α-quartz SiO2 in P3221, Al on Si's site next to a vacancy of O, charge 0, spin 1/2, about C1 symmetry, nucleus: Al with 3 O at 1.67 to 1.69 Å, part of the defect, 3.09 Å from the atom with the most spin by r2SCAN on HSE06 geometries (remark: this charge is never the stable one) => ²⁷Al nuclear quadrupole coupling constant (NQCC) 25.2 MHz, net unpaired spin inside the atomic Voronoi polyhedron 0.154 electrons
pristine W(110), reaction Ru(EtCp)2 → C14H17Ru* + H* (by C-H scission; Ru(EtCp)2 = bis(ethylcyclopentadienyl)ruthenium), lateral cell area 1.13 nm², under 10 Pa of gas by transition-state theory on rev-vdW-DF2//r2SCAN+rVV10 (remark: this method missed its lab check on sticking probabilities; crowded by its periodic images; the adsorbed molecule has a nearly broken bond) => log10(r_net / s⁻¹) per site at 150 °C, competing reactions neglected 4.2, log10(r_net / s⁻¹) per site at 250 °C, competing reactions neglected 4.1, log10(r_net / s⁻¹) per site at 350 °C, competing reactions neglected 4.1, log10(r_net / s⁻¹) per site at 450 °C, competing reactions neglected 4.1
anatase TiO2 in I41/amd, Fe on Ti's site, charge -2, spin 2, about D2d symmetry, nucleus: Ti with 6 O at 1.87 to 2.02 Å, 3.02 Å from the atom with the most spin, mean of 4 alike by PBEsol on HSE06 geometries (remark: not checked against measurements) => quadrupole coupling constant eQV_zz/h for titanium-47 2.55 MHz
ordered Hf0.5Zr0.5O2 in P-1, #2, La on the Zr site (La_{Zr}), alloy with ordered site occupancies by DD-RSH-CAM => nearest-neighbour La–O distance, charge state +1 2.23 Å, magnitude of the La displacement from its lattice site for defect charge +1 0.21 Å, nearest-neighbour La–O distance, charge state -1 2.24 Å, magnitude of the La displacement from its lattice site for defect charge -1 0.11 Å
the gas-phase dissociative ionization e⁻ + BCl(OEt) → B(OEt) + Cl⁺ + 2 e⁻ by ωB97M-V//ωB97X-D3(BJ) (remark: not checked against measurements) => thermochemical reaction threshold ΔE(0 K) 16.03 eV
sinoite (disilicon dinitride oxide), Sb on the Si site (Sb_{Si}) by HSE06 (remark: the host's gap may be too narrow; this method missed its lab check) => transition level (-1/-3) above E_v 5.66 eV, transition level (-1/-3) below E_c 0.94 eV
transition state of the gas-phase reaction Si(CH3)3(N(CH3)2) + SiF(OH)(OSiH3)2 → Si(CH3)3(OSiF(OSiH3)2) + HN(CH3)2, singlet path; second reactant: a molecular model of a silanol beside a fluoride; surface modeled: silica by ωB97X-D3(BJ) => bond-forming H···N distance 1.04 Å, Mayer's bond order for the nascent hydrogen-nitrogen bond 0.86
4H-SiC in P63mc, B on Si's site next to a vacancy of C, in its lowest form at each charge by DD-r2SCAN (remark: not checked against measurements) => relaxation volume (charge state -1, electron reservoir at the VBM) -6.3 Å³, relaxation volume in charge state -1 with the Fermi level at the conduction band minimum -6.8 Å³, formation energy shift per percent of tensile biaxial (001) strain, q = -1, at E_F = E_V 311 meV/%, strain sensitivity of the defect formation energy under [100] uniaxial tensile stress, signed minimum over orientations (q = -1, Fermi level at VBM) 32 meV/%, max. dE_f/dε over orientations (uniaxial stress ∥ [100], tensile ε > 0, q = -1, E_F = E_VBM) 249 meV/%
inward diffusion of N at the Cu(111) surface, 2.0 N atoms/nm², from its most stable site up to 2.15 Å deep to that 2.15 to 4.3 Å deep by RPBE on rescaled rev-vdW-DF2 geometries => E_a (overall, without ZPE) 1.55 eV
(0001) surface of β-Si3N4 terminated by NH2 (6.0 nm⁻²) and NH (6.0 nm⁻²), etch step (*N)2(*NH)Si(CH3) + HF(g) → (*N)2SiF(CH3)···*NH2 (HF adding across the Si-N back bond (to *NH)), 1.50 nm² supercell by RPBE//r2SCAN+rVV10 (remark: r2SCAN+rVV10 missed its lab check on barriers; a higher saddle may lie on the way) => activation barrier relative to the adsorbed reactants 1.71 eV, transition-state energy relative to the separated reactants 1.27 eV, reverse activation barrier 0.19 eV
gaseous SiHMe3, name: trimethylsilane by ωB97X-D3(BJ) => zero-point vibrational energy 3.253 eV
uncovered (111) face of CoSi2 with a terminal silicon–cobalt–silicon trilayer, surface Si atom (bonded to 3 Co and Si, and to F of the adsorbate; level with the adsorbate-free surface's top heavy atom) beside reacted MoF6 (split into F4Mo (on Co and Si) and 2 × F (on Si)), surface concentration Γ = 0.91 nm⁻² by r2SCAN on r2SCAN+rVV10 geometries (remark: other products may be lower) => Bader effective charge of silicon in the ground state 1.15 e, Bader charge of Si with the core hole (hole charge included) 0.31 e
the gas-phase reaction Al(CH3)2F → Al(CH3)F + CH3 by a collision-limit estimate on CCSD(T)//PBE0-D3(BJ) with Lindemann falloff (remark: not checked against measurements) => log10(k_max / s⁻¹) at 300 °C in 100 Pa N2, with k_max an upper bound on the rate constant -13.7
hafnium in P6_3/mmc, #194, interstitial H atom (H_{i}), alternative low-energy site, H coordinated by 6 Hf, 2.23 Å from the nearest ideal Hf position by r²SCAN (remark: not checked against measurements) => relative energy E_rel with respect to the site most favoured by r2SCAN (H with 4 neighbouring Hf, no zero-point correction) 0.10 eV
interstitial H in amorphous InGaZnO4, mean over 8 sites with 1 Ga + 1 Zn around the site by HSE06 (remark: a learned potential made the glass; probably too shallow; leaves out levels buried in the valence band) => occupied Kohn-Sham level of H relative to the CBM, charge state -1 -2.02 eV
the second intermediate in the aqueous cleavage of the Si-N bond of Si(NH2)3-N(CH3)2 (a cluster model of SiCN) by acid hydrolysis with H3O⁺, 3 further explicit waters, etchant at 1 mol/L, associative path; at this point: adduct by B3LYP-D4/C-PCM => silicon–nitrogen separation along the bond to the leaving group 1.996 Å, Si–O bond distance (new bond) 1.661 Å, ∠(new bond, bond to LG) 89 deg